KSO3Cl [Pnma] was studied in r2SCAN + spin-orbit coupling, where its r2SCAN+SOC band gap equals 4.85 eV.